Calculated properties

triclinic lithium cadmium borate (LiCdBO$_3$) (P-1) by SevenNet-0 (machine-learned potential) -> E$_{form}$ -1.99 eV per atom
cubic YScAgCu (F-43m) by LDA (remark: doubtful: it includes the strain energy of another functional's geometry) -> E$_{form}$ -0.21 eV per atom
rhombohedral LaRu$_2$NiGa$_4$ (R-3m) by SevenNet-l3i5 (machine-learned potential) -> E$_{form}$ -0.47 eV per atom
tetragonal BaAu$_2$GaAl (I-4m2) by r2SCAN+D3(BJ)-ATM+SOC -> E$_{form}$ -0.65 eV per atom
CdZn4O5 (I-4) by PBEsol -> E$_{form}$ -1.38 eV per atom
MnS2O6F2 (P-3), sheet, 1 layer by rVV10 -> E$_{form}$ -1.54 eV per atom
NiAuAgIn2 (P3m1) by MACE-MPA-0 (machine-learned potential) -> E$_{form}$ -0.06 eV per atom
tetragonal Co$_3$Ni$_4$Al$_7$ (P4mm) by LAK (remark: doubtful: it includes the strain energy of another functional's geometry) -> E$_{form}$ -0.52 eV per atom
BaSr3V2O8 (Amm2) by PBEsol -> E$_{form}$ -2.86 eV per atom
orthorhombic Ca$_2$Pd$_2$Al$_4$SiGe (Amm2) by PBEsol -> E$_{form}$ -0.70 eV per atom
monoclinic CuZnGaS$_3$ (Cm) by r2SCAN -> E$_{form}$ -0.80 eV per atom
hexagonal Ag$_2$PdSn (P-6m2) by HSE06 (remark: doubtful: it includes the strain energy of another functional's geometry) -> E$_{form}$ 0.08 eV per atom
monoclinic Ti$_3$Nb$_2$CN$_4$ (C2/m) by LDA (remark: doubtful: it includes the strain energy of another functional's geometry) -> E$_{form}$ -1.68 eV per atom
monoclinic Tl$_2$CSe$_2$S (Cc) by PET-OMat-S (machine-learned potential) (remark: doubtful: it relaxed to a cell whose proportions differ from the given one's by over 8%) -> E$_{form}$ -0.01 eV per atom
trigonal MgCd$_2$S$_2$Te (P3m1) by r2SCAN -> E$_{form}$ -0.93 eV per atom
orthorhombic Mg$_2$Y$_2$Cu (Ibam) by r2SCAN -> E$_{form}$ -0.11 eV per atom